Calculated properties

crystal, symmetry, system, functional, remark, result
the gas-phase reaction MoCl5 + cyclo[CH2SiH2CH2SiH2] → Mo(CH2SiH2CH2SiH2Cl)Cl4, -, second reactant: a molecular model of a carbosilane ring of two Si; surface modeled: a low-k organosilicate, PW6B95-D3(BJ)//ωB97X-D3(BJ) (ωB97X-V for some structures), not checked against measurements, activation enthalpy ΔH‡ at 298 K for the doublet pathway from isolated reactants 65.3 kJ mol⁻¹
Mo, Im-3m, "free-standing 1.78 nm thick (110) film, 8 atomic layers, with 7.1 H atoms/nm² adsorbed in an ordered layer on the top face, 300 K, current along [1-1-1]", PBEsol on rescaled r2SCAN geometries, not checked against measurements, Sharvin conductance per width GSh/W at a Fermi-level offset of -0.2 eV 26.1 G₀/nm; Sharvin conductance per width GSh/W at a Fermi-level offset of -0.1 eV 27.2 G₀/nm; Sharvin conductance per width GSh/W at a Fermi-level offset of +0.1 eV 28.5 G₀/nm; Sharvin conductance per width GSh/W at a Fermi-level offset of +0.2 eV 30.2 G₀/nm
Cu2O, Pn-3m, point defect Ru_i, DD-RSH-CAM, the guest may have taken a host atom's site; this charge state isn't settled, "nearest-neighbour Ru–O distance, charge state +1 1.93 Å; nearest-neighbour Ru–O distance, charge state 0 1.96 Å"
amorphous Al2O3 surface with OH at an areal density of 7.2 nm⁻², -, "surface Al atom (bonded to 5 O, and to F of the adsorbate; 1.9 Å below the adsorbate-free surface's top heavy atom) beside intact adsorbed TiF4, areal coverage of 0.90 per square nanometer", r2SCAN ΔSCF on r2SCAN+rVV10 geometries, "its lab check passed, but had no case like this; one small patch, and a learned potential made the glass; the surface is metastable, as it has a lower form; partly dissociated, with a bond stretched by over 18%; a bond of the surface opens", EB(Al 2p3/2) − EB(substrate Al 2p3/2) 0.53 eV; Al 2p3/2 initial-state shift vs. the substrate line 0.34 eV; Al 2p3/2 final-state shift vs. the substrate line 0.19 eV
"Cl atom transfer from adsorbed SiClF to the Si-terminated NbSi2(10-12) surface, leaving SiF*", -, -, r2SCAN+rVV10//rev-vdW-DF2, the same calculation in rev-vdW-DF2 missed its lab check, activation barrier relative to the adsorbed reactant 0.27 eV
Ir(111) with one fcc-bound O atom per four top-layer Ir atoms (2×2 periodicity), -, "Al atom (bonded to O and 2 C, and to O of the surface) of intact adsorbed AlMe2(OiPr), areal coverage of 0.98 per square nanometer", PBEsol ΔSCF on r2SCAN+rVV10 geometries, "not checked against measurements; at best metastable, as a reacted form is lower", "core-level Al 2p3/2 binding-energy shift (relative to Al bonded to O and 2 C in gaseous AlMe2(OiPr), after adding the adsorbate-free surface's work function) -1.33 eV"
β-Si3N4, P63/m, "interstitial Fe, charge -2, spin 1, about Cs symmetry, nucleus: Si with 4 N at 1.71 to 1.79 Å and 1 Fe at 2.35 Å, 2.35 Å from the atom with the most spin", DD-PBE0 on HSE06 geometries, the isotropic part lacks core polarization, Si-29 contact hyperfine constant 5.17 MHz; anisotropic HF interaction constant b for ²⁹Si (defined by A∥ = a + 2b) -0.42 MHz
[Ru(NH3)(OH)(H2O)4]⁺ cation in water, -, "octahedral, S = 0", B3LYP-D4/C-PCM with 12 explicit outer waters, -, average Ru–N(NH₃) bond distance 2.104 Å; mean ruthenium–oxygen distance for coordinated OH⁻ 2.127 Å; d_avg(Ru–OH₂) 2.181 Å; number of solute–outer water hydrogen bonds with the solute as donor 9; number of HOH···solute hydrogen bonds from the outer waters 5
amorphous Ga2O3 containing one interstitial O2 molecule, -, "site next to a void, relaxing at q = 0 to triplet O2 with no O–metal bonds", r²SCAN, "a learned potential made the glass; not checked against measurements, and a related check on crystals missed; one site in one model", U_eff 0.32 eV
clean anatase TiO2(101) surface, -, "ordered monolayer of the thiol C11H24S (R-SH → RS* + H*, R = undecyl, H* on a surface anion), 3.45 × 10¹⁴ molecules/cm², 2 per cell", rev-vdW-DF2, "protons moved, so the layer isn't quite the equation's product", number of tail bonds in the gauche conformation 0 per cell; average number of bonds formed with the substrate 1 per molecule; mean d(S_mol–Ti_surf) 2.58 Å
α-cristobalite SiO2(101) surface with 4.9 single silanol groups per nm², -, "O atom (in C6H14O3V; bonded to V; accepting an H bond from O) of the adsorbed product of the step O-H* + VO(OiPr)3 → O-VO(OiPr)2* + iPrOH, areal coverage of 0.61 per square nanometer", PBEsol ΔSCF on r2SCAN+rVV10 geometries, "its lab check passed, but had no case like this; the product may have lower forms", "EB(O 1s) (adsorbate-free surface E_vac = 0, calibrated to one experimental line) 536.95 eV; EB(O 1s) − EB(substrate O 1s) -0.99 eV"
sixfold-coordinated site on the α-AlF3 (01-12) surface, -, "ligand transfer F* + Al(CH3)3 → CH3* + AlF(CH3)2, which hands CH3 to a top Al atom (originally bonded to 6 F), 1.92 nm² surface cell", transition-state theory on RPBE//r2SCAN+rVV10, r2SCAN+rVV10 missed its lab check on barriers; a higher saddle may lie on the way; a lower path may exist; much of the barrier may be the way back from a partly reacted state; the products lie above the transition state; the saddle may be that of another motion, "lg(r/s⁻¹) per free surface site at 250 °C, starting from the gas at a pressure of 1 Torr -8.9; lg(r/s⁻¹) per free surface site at 350 °C, starting from the gas at a pressure of 1 Torr -7.6; log10 of the rate coefficient in s⁻¹ for crossing the activation barrier from the adsorbed state, 150 °C -2.3; log10 of the rate coefficient in s⁻¹ for crossing the activation barrier from the adsorbed state, 250 °C 0.8; log10 of the rate coefficient in s⁻¹ for crossing the activation barrier from the adsorbed state, 350 °C 2.9"
hydrogen-passivated silicon (001) 2×1 surface with one buried Ge atom just under the reaction site, -, "reaction Si2H6(g) + H* → SiH3* + SiH4(g) (exchange with a surface group; the molecule's Si atom gives one of its own H atoms to the leaving group, and takes the surface's) at a surface Si atom, 2.36 nm² surface cell", transition-state theory on r2SCAN+rVV10, not checked against measurements, "log rate (base 10, s⁻¹ per free site) with the gas at 1 Torr as the initial state, at 400 °C -9.4; log rate (base 10, s⁻¹ per free site) with the gas at 1 Torr as the initial state, at 600 °C -6.6; log rate (base 10, s⁻¹ per free site) with the gas at 1 Torr as the initial state, at 800 °C -4.9; log rate (base 10, s⁻¹ per free site) with the gas at 1 Torr as the initial state, at 1000 °C -3.6; lg(k/s⁻¹), adsorbed state → TS, at 400 °C -1.1; lg(k/s⁻¹), adsorbed state → TS, at 600 °C 2.1"
baddeleyite-type HfO2, -, "point defect Cu_Hf, total magnetization (μB): 2 for q = +1, 1 for q = 0", HSE, the same atoms are lower as another defect; the spin is unsure; such energies were too low in their lab check, "vertical luminescence energy for conduction-band electron capture, initial defect charge +1 4.33 eV"
gas-phase dissociation CuMe2 → CuMe + CH3, -, -, CCSD(T)//ωB97X-D3(BJ), not checked against measurements, bond cleavage energy at 0 K 1.10 eV
gas-phase dissociative electron attachment e⁻ + Sb(iPr)Cl2 → SbCl2⁻ + iPr, -, -, B2GP-PLYP-D3(BJ)//ωB97X-D3(BJ), not checked against measurements; a ground state's spin is unsure, thermodynamic energy threshold E_thr at 0 K 0.46 eV